1. gaseous 1,3-C4F6, name: hexafluoro-1,3-butadiene: G0W0@ωB97X-D3(BJ)//ωB97X-D3(BJ) binding energy of occupied level 7 (counted from the highest, with levels of like energy grouped) 17.3 eV, binding energy of occupied level 8 (counted from the highest, with levels of like energy grouped) 18.6 eV, binding energy of occupied level 9 (counted from the highest, with levels of like energy grouped) 19.1 eV, binding energy of occupied level 10 (counted from the highest, with levels of like energy grouped) 19.5 eV
2. reaction 5 Ta(CH3)3Cl2(g) + 7/2 H2(g) + 6 NH3(g) → Ta5N6(s) + 15 CH4(g) + 10 HCl(g): RPBE//rev-vdW-DF2 (remark: this method missed its lab check, putting depositions too far uphill) electronic reaction energy -10.71 eV, reaction free energy with each gas at 1 bar (200 °C) -15.75 eV, reaction free energy with each gas at 1 bar (300 °C) -16.67 eV, reaction free energy with each gas at 1 bar (400 °C) -17.55 eV
3. a-In-Ga-O (cation ratio In:Ga = 1:2), O atom (bonded to 1 In and 2 Ga at 1.88 to 2.08 Å), pristine structure from quench run 3: r2SCAN (remark: such values missed their lab check; a learned potential made the glass) quadrupole coupling C_Q of ¹⁷O 4.70 MHz, field-gradient asymmetry η 0.43
4. Y2Si2O7 with an amorphous structure, reaction Si-O + NH3 → Si-NH2 + H-O of one molecule with one Si-O bond, typical-bond average, N = 3: r2SCAN+rVV10 (remark: barely checked against measurements; a learned potential made the glass; probably about 0.2 eV too low, to judge by coupled cluster on molecules; the search is unsure in glasses with a metal; at some sites a higher saddle may lie on the way; at some sites it includes the molecule's move from another atom, where it may react more easily; at some sites the H passes by way of another atom) activation barrier (from the molecule's lowest state beside the bond) 1.06 eV
5. wurtzite GaN (space group P63mc), Mn on Ga's site next to P on N's site, charge +2, C3v symmetry, local vibrational mode: the 2nd highest of 2, 2-fold degenerate, in a phonon gap: PBEsol at r2SCAN's lattice (remark: its lab check passed, but had no case like this) harmonic wavenumber 400 cm-1
6. silicon-I, S–C complex (S_Si–C_Si), spin state with total moment 1 μB for defect charge +1 and 0 μB for defect charge 0: DD-r2SCAN transition level above valence band (+1/0) 0.43 eV, transition level below conduction band (+1/0) 0.72 eV
7. a-In-Zn-O (cation ratio In:Zn = 5:1), O atom (bonded to 4 In at 2.07 to 2.36 Å) (the lower in coupling of 2 such), pristine structure from quench run 3: HSE06 on r2SCAN geometries (remark: such values missed their lab check; a learned potential made the glass) quadrupole coupling C_Q of ¹⁷O 2.22 MHz
8. F-modified TiN(100) (N → 3 F, 1.4 per nm²), initially bare, recoil ejection of F from the surface, single trajectory, F bonded to 5 Ti atoms of the slab and 2.01 Å lower than the highest atom, given 9.946 eV of kinetic energy along the outward normal, 0.71 nm² supercell, T = 0 K: r2SCAN molecular dynamics rise of the F (at 5.41 fs) 0.54 Å, rise of the F (at 11.08 fs) 1.08 Å, rise of the F (at 16.33 fs) 1.52 Å, rise of the F (at 23.67 fs) 2.05 Å, rise of the F (at 32.08 fs) 2.59 Å, rise of the F (at 39.88 fs) 3.03 Å
9. HfO2/SiO2 on strained Si0.75Ge0.25(001) with the in-plane lattice constant of Si, Si dangling bond (backed by one Ge, one O and one Si) with added F (charge 0; 0.2 Å into the Si0.75Ge0.25 from the Si0.75Ge0.25/SiO2 interface at the channel's upper face; nearest its centre are F at 0.8 Å, Si at 0.8 Å and O at 2.1 Å) in a stack: PBEsol on HSE06 geometries (remark: atoms' shifts narrowly missed their lab check; one small model of the interface; the alloy is an ordered stand-in) initial-state O 1s binding-energy shift caused by the defect (one atom 3.9 Å from the defect's centre) -0.05 eV, initial-state Si 2p binding-energy shift caused by the defect (one atom 3.9 Å from the defect's centre) -0.03 eV, initial-state Ge 2p binding-energy shift caused by the defect (mean over 2 atoms 4.3 Å from the defect's centre) 0.03 eV, initial-state Si 2p binding-energy shift caused by the defect (one atom 4.4 Å from the defect's centre) -0.03 eV
10. In-Ga-Zn oxide (amorphous, 2:3:1 metal atomic ratio), O atom (bonded to 3 Ga; 3.51 Å from the defect) at interstitial H (charge -1; as a hydroxyl; nearest metals Ga at 2.6 Å, Ga at 2.6 Å, Ga at 2.8 Å, Ga at 3.4 Å and Zn at 3.4 Å): r2SCAN (remark: such values missed their lab check; a learned potential made the glass; it may ionize in a larger cell; metals trap two of the electrons, and in HSE06 such forms are almost never as stable as charge +1) quadrupole coupling C_Q of ¹⁷O 3.48 MHz, field-gradient asymmetry η 0.37
11. Zn2SnO4 (P4122) with 6.25% of the Zn sites occupied by W (1.5×10²¹ cm⁻³), periodic neutral impurity centers of point group 2, first coordination shell of 6 O, pristine r2SCAN lattice vectors, non-SOC calculation: HSE06 on r2SCAN geometries (remark: not checked against measurements) shift on doping of the lowest level into which the conduction band edge splits (majority spin) -0.573 eV, spectral weight of the lowest level into which the conduction band edge splits (majority spin) 17 %, shift on doping of the second-lowest level into which the conduction band edge splits (majority spin) -0.171 eV, spectral weight of the second-lowest level into which the conduction band edge splits (majority spin) 81 %
12. α-cristobalite SiO2(101) surface with 4.9 single silanol groups per nm², band of the antisymmetric deformation of CH3 bonded to Ga (4 modes per cell) at the reacting site after the step Hf-O-H* + GaMe3 → Hf-O-GaMe2* + CH4 (earlier: HfCl4 binds at O-H and loses Cl as HCl, then H2O replaces the grafted group's Cl with OH, releasing HCl (three times)), cell covering 1.6 square nanometres: PBEsol (remark: not checked against measurements; the product may have lower forms) infrared intensity (per cell, field normal to the surface) 2.0 km/mol
13. clean Co(0001), ordered monolayer of the alkyne C8H6 (R-C≡CH → RCC* + ½ H2, R = phenyl): r2SCAN+rVV10 on rev-vdW-DF2 geometries (remark: not checked against measurements; a small difference, which magnifies errors) reaction energy per added molecule (on going from 3.17 to 3.81 per nm², negative if favourable) -2.5 eV, reaction energy per added molecule (on going from 3.81 to 4.76 per nm², negative if favourable) -1.9 eV
14. TiN(111)/monoclinic HfO2(001)/TiN(111) capacitor, O atom (bonded to 3 Hf at 2.02 to 2.20 Å; 2.4 Å from the defect's centre; 3.2 Å into the monoclinic HfO2(001) from the electrode's outer plane) at an O vacancy (0.9 Å outside the electrode's outer plane) in a stack: LAK ΔSCF on r2SCAN geometries (remark: atoms' shifts narrowly missed their lab check; one small model of the interface; the oxide's binding energies are probably too high) core-level O 1s binding energy (from the Fermi level, calibrated to one measured line) 531.16 eV
15. β-gallium oxide (space group C2/m), Zn–Fe complex (Zn_Ga–Fe_Ga), most stable geometry for each charge state: HSE06 (remark: the supercell may bias an open shell's anisotropy; not checked against measurements) slope of the formation energy with tensile biaxial strain in the (001) plane (charge 0) -13 meV/%, slope of the formation energy with tensile strain under uniaxial stress along [100] (charge 0) -3 meV/%
16. low-density non-crystalline InGaZnO4 (mass density 5.24 g/cm³), O atom (bonded to 2 In and 1 Ga; 2.89 Å from the defect) at an O vacancy (charge +2; the missing O was bonded to 1 In and 2 Ga; nearest metals Ga at 2.0 Å, In at 2.6 Å, Zn at 2.8 Å, Ga at 2.8 Å and Ga at 3.2 Å): r2SCAN (remark: such values missed their lab check; a learned potential made the glass; includes a lasting rearrangement of the glass) quadrupole coupling C_Q of ¹⁷O 5.19 MHz, field-gradient asymmetry η 0.30